Simulation summary

Calculations on tetragonal Rb₂SeCl₄I₂ (space group I4/mmm, tetragonal) with r2SCAN+D4 yield a mean electronic relative permittivity of 4.223 and a long-wavelength refractive index (mean over directions) of 2.055.

Calculations on CuGa2AsS2 (space group I-4m2) (-1% uniaxial strain along [100]) with PBEsol+D3(BJ) yield a volume of 19 Å³ per atom.

Calculations on cubic CaZnAgIn (space group F-43m, cubic) with HSE06 hybrid DFT yield a calculated band gap of 0.0 eV.

With SevenNet-l3i5+D3(BJ) (machine-learned potential), we obtain for trigonal MgCd₃Hg₂S₆ (space group P3m1, trigonal) a lowest optical phonon at the zone centre (negative if imaginary) of 18.41 cm⁻¹.